Simulation summary

At the r²SCAN+rVV10//rev-vdW-DF2 level, the H-elimination step cyclo[CH(O)CHCHCHCHCH]* → cyclo[CCHCH(O)CHCHCH]* + H* on an Mo(321) slab (remark: the same calculation in rev-vdW-DF2 missed its lab check) shows an activation barrier relative to the adsorbed reactant of 1.21 eV.

At the optB88-vdW//rev-vdW-DF2 level, SiH₃N(C(CH₃)(NCH(CH₃)₂))(CH(CH₃)₂) adsorbed on a NiSi₂(111) slab terminated by Si atoms (remark: the same calculation in rev-vdW-DF2 missed its lab check) shows an adsorption energy (negative values indicate binding) of -0.85 eV and a formation energy relative to CH₄(g), NH₃(g), SiH₄(g) and H₂(g) of 5.52 eV.

At the r²SCAN+rVV10 level, rocksalt-structured Al₀.₆₇Sc₀.₃₃N with substitutional Y at a cation fraction of 2.08% (σ = 0, single SQS configuration, Al₃₁Sc₁₆YN₄₈) shows an effective coordination number of Al of 5.8, a d_mean(Al), bond length of 2.072 Å, an effective coordination number of Sc of 5.9, a d_mean(Sc), bond length of 2.167 Å, an effective coordination number of Y of 5.9 and a d_mean(Y), bond length of 2.233 Å.

At the transition-state theory on ωB97M-V//r²SCAN+rVV10 level, the reaction Mo(MeCp)(CO)2(NO) → Mo(MeCp)(CO)(NO)* + CO (Mo(MeCp)(CO)2(NO) = dicarbonyl(methylcyclopentadienyl)(nitrosyl)molybdenum) at a full inhibitor layer of (dimethylamino)trimethylsilane (bound by SiMe3(NMe2) + H* → SiC3H9* + C2H7N; 2.7 per nm²), less one molecule per cell, on amorphous Al2O3 with 7.2 OH per nm² (1.11 nm² cell, gas at 10 Pa) (remark: not checked against measurements; from a constrained structure, not a true saddle; one patch of a glass that a learned potential made; the slab has a lower form; the true top may be higher; with estimated vibrations) shows a log10 of the net turnover frequency in s⁻¹ at 150 °C, neglecting competing reactions of 0.6, a log10 of the net turnover frequency in s⁻¹ at 250 °C, neglecting competing reactions of -0.1 and a log10 of the net turnover frequency in s⁻¹ at 350 °C, neglecting competing reactions of -0.5.

According to r²SCAN, a Zn atom (bonded to 4 O; 3.51 Å from the defect) at an O vacancy holding one H (charge +1; as H on metal; the missing O was bonded to 1 In and 2 Ga; nearest metals In at 2.0 Å, Ga at 2.7 Å, Ga at 2.9 Å, Zn at 3.2 Å and Zn at 3.3 Å) in low-density amorphous InGaZnO₄ (4.75 g/cm³) (remark: such values missed their lab check; a learned potential made the glass; includes a lasting rearrangement of the glass) has a QCC C_Q for Zn-67 of 46.0 MHz and an EFG asymmetry parameter η of 0.55.

According to r²SCAN+rVV10 on r²SCAN geometries, Ru interstitial in a-Si₂N₂O (charge +3, Fermi level at the gap centre, ⟨lowest-energy site⟩ averaged over the simulation cells) (remark: not checked against measurements; a learned potential made the glass; the guest binds to a flaw of the glass in some cells) has a dissolution energy relative to bulk Ru of 7.95 eV and a solution energy (atomic Ru reference) of 1.28 eV.

According to r²SCAN+rVV10, pseudomorphic Pd on Nb(100) (1 monolayer) has a vacuum level relative to the Fermi level of 4.51 eV, a min. distance, first deposited layer to substrate niobium atoms of 2.73 Å, a Bader charge q per atom, first atomic layer of -0.77 e, a size of the outermost atomic layer's Hirshfeld spin moment, per atom of 0.00 μ_B and an ε_d − E_F (top layer) of -2.80 eV.

At the B2GP-PLYP-D3(BJ)//ωB97X-D3(BJ) level, gaseous c-Si6H12 (name: cyclohexasilane) shows a vertical ionization energy of 9.44 eV, an IP_ad of 8.71 eV and an electron affinity (adiabatic) of 0.06 eV.

According to r²SCAN on HSE06 geometries, an aluminum self-interstitial (Alᵢ) in wurtzite AlN in #186 (charge +2, spin 1/2, about C3v symmetry, nucleus: N with 5 Al at 1.83 to 2.21 Å, 1.83 Å from the atom with the most spin, mean of 3 alike) (remark: this charge is never the stable one) has a ¹⁴N NQCC of -0.09 MHz and a spin-up minus spin-down electron count in the atom's Voronoi cell of 0.033 electrons.

At the LAK on r²SCAN geometries level, a Zn atom (bonded to 4 O at 1.96 to 2.05 Å) in amorphous oxide with a metal composition of In:Ga:Zn = 5:1:6 (defect-free, melt-quenched sample 3) (remark: such values missed their lab check; a learned potential made the glass) shows a QCC C_Q for Zn-67 of 13.2 MHz.

At the HSE06-D3(BJ)//r²SCAN+rVV10 level, the vacancy left by removing a top Al atom (originally bonded to 6 F) and 3 F on α-AlF3(01-12) at its sixfold site (1.92 nm² cell) (remark: not checked against measurements) shows a change in energy once the other metal atoms can change sites of -0.30 eV.

At the PBE0-D3(BJ) level, the gas-phase reaction Mg(thd)2 + NH3 → Mg(NH2)(thd) + Hthd (thd: 2,2,6,6-tetramethyl-3,5-heptanedionato) (remark: not checked against measurements) shows a 298 K reaction enthalpy of 192.9 kJ mol⁻¹ and a reaction entropy at 298 K and 1 bar of 62 J/(mol K).